Compound  Symmetry  Functional  Remark  Hole eff. mass (directional harmonic avg.) [m_0]
high quartz (silicon dioxide)  -  LDA  doubtful  2.659
tetragonal Zr₂PbSiO₈  I-4  PBE  doubtful  2.764